Calculated properties

According to DFT-PBEsol, Fe₂Co₄InAl (No. 166) has a volume per atom of 11.9 Å³ per atom.

At the DFT (r2SCAN) level, W3MoO12 (Amm2) (-1.2% uniaxial strain along [010]) (remark: doubtful) shows a harmonic mean of the directional hole effective masses of 1.594 m_0.